First-principles data

According to DFT-HSE06, substitutional gold on the silicon site in ordered Ge0.25Si0.75 (No. 115) (ordered alloy, Wyckoff 2g, site coordination 2 Si + 2 Ge, d_avg = 2.38 Å) (remark: this method missed its lab check on levels) has an emission bandwidth at room temperature for hole capture by a center of charge -1 of 0.16 eV.

According to DFT-HSE06, substitutional arsenic on the nitrogen site in ordered In0.125Al0.875N (No. 8) (chemically ordered alloy, 2a site, 4 Al neighbors, mean bond length 1.94 Å) has a free-to-bound emission linewidth at room temperature (electron capture in charge state +1) of 0.56 eV.

At the DFT-HSE06 level, substitutional iron on the gallium site in hexagonal gallium nitride (remark: this method missed its lab check on levels) shows an emission bandwidth at room temperature for hole capture by a center of charge -1 of 0.50 eV.

At the DFT-HSE06 level, interstitial Co in MgO (Fm-3m) (remark: a lower state may be missing; this method missed its lab check on levels) shows a free-to-bound emission linewidth at room temperature (electron capture in charge state +2) of 0.86 eV.

At the DD-RSH-CAM level, Hf on B's site in cubic BAs (F-43m) (remark: a charge may not be stable; this method missed its lab check on levels) shows an emission bandwidth at room temperature for hole capture by a center of charge 0 of 0.35 eV.

At the DD-RSH-CAM level, Sn on Al's site in Al7BN8 (Cm) (an ordered alloy, on the 4b site with 4 N neighbours at a mean 1.90 Å) (remark: a charge may not be stable; this method missed its lab check on levels) shows an emission bandwidth at room temperature for hole capture by a center of charge 0 of 0.78 eV.

At the DD-RSH-CAM level, interstitial Fe in 3C-SiC (F-43m) (remark: a lower state may be missing; a charge may not be stable; this method missed its lab check on levels) shows an emission bandwidth at room temperature for hole capture by a center of charge +1 of 0.48 eV.

According to DFT-HSE06, substitutional chlorine on the nitrogen site in hexagonal boron nitride (remark: a charge may not be stable) has a free-to-bound emission linewidth at room temperature (electron capture in charge state +1) of 0.80 eV.

According to DD-RSH-CAM, substitutional copper on the aluminum site in normal spinel magnesium aluminate (remark: this method missed its lab check on levels) has a free-to-bound emission linewidth at room temperature (electron capture in charge state 0) of 0.86 eV.

At the DFT-HSE06 level, interstitial B in YAl3N4 (Cm) (an ordered alloy) (remark: a lower state may be missing; a charge may not be stable; this method missed its lab check on levels) shows an emission bandwidth at room temperature for hole capture by a center of charge 0 of 0.78 eV.

At the DFT-HSE06 level, Sn on Se's site in 2H-MoSe2 (P63/mmc) shows a free-to-bound emission linewidth at room temperature (electron capture in charge state 0) of 0.20 eV.

According to DFT-HSE06, the tungsten interstitial in cubic strontium titanate (No. 221) (remark: a lower state may be missing; an unsure finite-size correction; this method missed its lab check on levels) has an emission bandwidth at room temperature for hole capture by a center of charge +5 of 0.64 eV.

At the DFT-HSE06 level, the carbon interstitial in trigonal yttrium oxyfluoride (remark: a lower state may be missing; this method missed its lab check on levels) shows an emission bandwidth at room temperature for hole capture by a center of charge +1 of 0.90 eV.

According to DD-RSH-CAM, interstitial Si in zinc-blende ZnSe (F-43m) (remark: a lower state may be missing; a charge may not be stable; this method missed its lab check on levels) has an emission bandwidth at room temperature for hole capture by a center of charge +1 of 0.52 eV.

According to DD-RSH-CAM, substitutional lanthanum on the indium site in c-indium oxide (Wyckoff position 24d, coordinated by 6 O at an average distance of 2.19 Å) (remark: a charge may not be stable) has a free-to-bound emission linewidth at room temperature (electron capture in charge state +1) of 0.67 eV.

At the DFT-HSE06 level, substitutional phosphorus on the titanium site in tetragonal perovskite lead titanate (remark: this method missed its lab check on levels) shows an emission bandwidth at room temperature for hole capture by a center of charge 0 of 0.68 eV.

According to DD-RSH-CAM, the magnesium interstitial in YAG garnet (remark: a lower state may be missing; a less sure level; this method missed its lab check on levels) has an emission bandwidth at room temperature for hole capture by a center of charge +1 of 0.66 eV.

According to DFT-HSE06, substitutional germanium on the sulfur site in molybdenite (molybdenum disulfide) (No. 194) has an emission bandwidth at room temperature for hole capture by a center of charge -2 of 0.20 eV.

At the DFT-HSE06 level, Ti on Cd's site in zinc-blende CdS (F-43m) (remark: this method missed its lab check on levels) shows a free-to-bound emission linewidth at room temperature (electron capture in charge state +2) of 0.43 eV.

At the DD-RSH-CAM level, substitutional molybdenum on the scandium site in ordered Sc0.125Al0.875N (No. 8) (ordered alloy) shows a free-to-bound emission linewidth at room temperature (electron capture in charge state +2) of 0.67 eV.

At the DD-RSH-CAM level, substitutional cadmium on the tantalum site in B-tantalum pentoxide (No. 15) shows a free-to-bound emission linewidth at room temperature (electron capture in charge state -2) of 0.86 eV.

At the DFT-HSE06 level, a substitutional ruthenium impurity in carbon (C) (No. 227) shows an emission bandwidth at room temperature for hole capture by a center of charge -1 of 0.43 eV.

According to DD-RSH-CAM, the nickel interstitial in zirconia (ZrO2) (No. 137) (remark: a lower state may be missing; this method missed its lab check on levels) has an emission bandwidth at room temperature for hole capture by a center of charge +1 of 0.76 eV.

At the DD-RSH-CAM level, Na on Al's site in zinc-blende AlP (F-43m) shows a free-to-bound emission linewidth at room temperature (electron capture in charge state -1) of 0.32 eV.